Simulation summary

crystal & symmetry & theory & G-modulus [GPa] & elastic modulus (E) [GPa] \\
\hline
LiMg2AlTe4 & I-4 & DFT-r2SCAN & 14 & 38 \\
Mg$_{3}$CdZn$_{2}$As$_{4}$ & No. 105 & DFT-r2SCAN & 26 & 68 \\
Na$_{3}$Ta$_{8}$N$_{12}$ & No. 12 & DFT-r2SCAN & 129 & 316 \\
InBAs$_{2}$ & No. 122 & r²SCAN+rVV10 & 57 & 142 \\
Ca$_{8}$Ni$_{15}$SiO$_{24}$(O$_{2}$)$_{8}$ & No. 6 & r²SCAN+U & 39 & 103 \\
Sn$_{5}$O$_{6}$ & No. 9 & DFT-r2SCAN & 16 & 39 \\
CsSc$_{15}$In$_{14}$Hf$_{6}$Se$_{42}$ & No. 148 & r²SCAN+rVV10 & 14 & 36 \\
Zr5Pt2In4 & Pnnm & DFT-r2SCAN & 53 & 139 \\